Calculations on indium-site lead (PbIn) in L12 Pt3In [Pm-3m] (25% Pb) with PBEsol yield a density of states within about 0.4 eV of the Fermi level of 0.616 states/eV per atom.
Calculations on a neutral Si vacancy (5-fold site) in Sr2Pt4NiSi3 [P-4m2] (30-atom cell, from the pure elements) with PBEsol yield a formation energy of 2.08 eV.
With rev-vdW-DF2, we obtain for a 2D slab of InSnCrF6 [P3] (2 layers) a net magnetic moment of 0.33 μB per atom.
With evGW0@PBEsol, we obtain for magnesium pyrosulfate (MgS2O7) [P-1] a calculated widest gap near the Fermi level of 9.932 eV and a calculated gap between filled and empty levels of 9.932 eV.